Q: What does r²SCAN give for Ba3InRhO6 (R-3c)?
A: The ε(0) is 14.

Q: What does PBEsol+U give for Ba4AgF10 (R-3m)?
A: The ε(0) is 13.

Q: What does r²SCAN and HSE06 give for Dy2Tc2O7 (Fd-3m)?
A: The ε(0) is 20.

Task: estimate the r²SCAN result for Sr-celsian (strontium aluminosilicate) (C2/c).
Answer: ε(0) 7

Q: What does r²SCAN give for KPrF4 (Pnma)?
A: The ε(0) is 7.

Q: What does r²SCAN give for Ba2ZnUO6 (Fm-3m) (remark: has imaginary modes)?
A: The ε(0) is 22.

Q: What does r²SCAN give for Ba2Cu2ZrS5 (C2/m)?
A: The ε(0) is 28.

Task: estimate the r²SCAN and r²SCAN+rVV10 result for α-PtO2 (P-3m1).
Answer: ε(0) 10